formula  symmetry  system  method  remark  result
BiO2S4Sb3  Cm, monoclinic  -  PBEsol  -  hole effective mass m_h* harmonically averaged over directions 0.623 m₀; energy of mixing ΔE_mix (reference states: Bi2OS2 and Sb2OS2, both in space group C2/m) 16.69 meV/atom
Cd5Mg3S6Se2  Cm, monoclinic  neutral V_S center (site 6 of 6), 32-atom cell, chemical potentials of the pure elements  LDA  doubtful: it includes the strain energy of another functional's geometry  energy of formation 3.7 eV
Ag4Cu3Ni2  C2/m  -  PBEsol+DMFT  -  largest screened d-shell local moment in the paramagnetic phase 0.239 Bohr magnetons; largest instantaneous d-shell magnetic moment 0.982 Bohr magnetons; quasiparticle mass renormalization 1.655
Ni3Ge2  R-3m  (0001) surface, 18.3 Å film  HISS  -  electron work function 4.8 eV
Ge2NiSnSr  I4mm, tetragonal  neutral Sn_Ge center, periodic cell with 25 atoms  PBEsol  -  DOS within ~0.4 eV of E_F 0.351 states/eV per atom
LaTi2Ga4  I4/mmm  (100) surface, 10.3 Å film  r2SCAN+SOC  doubtful: it includes the strain energy of another functional's geometry  surface energy per unit area 1.4 J m⁻²
Al9Nb2Ta  C2/m, monoclinic  (100) face, film 8.5 angstroms in thickness  optB88-vdW  doubtful: it includes the strain energy of another functional's geometry  surface energy per unit area 2.3 J m⁻²
As2CaMg4P2Sr  Cmmm, orthorhombic  -  WC  doubtful  hole effective mass m_h* harmonically averaged over directions 0.456 m₀
AuPtRhTi  I-4m2, tetragonal  (100) face, film 7.9 angstroms in thickness  r²SCAN  -  surface energy per unit area 2.2 J m⁻²
Pt8W  I4/mmm, tetragonal  -  r²SCAN  -  atomic volume 15 Å³/atom
Al4IrPt3Y2  P-4m2, tetragonal  neutral V_Y center, periodic cell with 40 atoms  PBEsol  -  DOS within ~0.4 eV of E_F 0.536 states/eV per atom
GeTe6Ti  C2/m, monoclinic  -  rVV10  -  heat of formation -0.3 eV per atom
KMnO5Y2  Immm, orthorhombic  -  SevenNet-0 (machine-learned potential)  -  atomic volume 14 Å³/atom
Cd4ZnSeTe4  R3m  (11-20) surface, 8.9 Å film  HSE06  -  calculated E_g 2.2 eV
Al2InSb3  Imm2, orthorhombic  (010) face, film 20.0 angstroms in thickness  r²SCAN  -  electron affinity (EA) 4.1 eV
Ba4InZn2  R-3m, rhombohedral  (10-11) face, film 9.8 angstroms in thickness  PET-OMAD-S (machine-learned potential)  -  surface energy per unit area 0.2 J m⁻²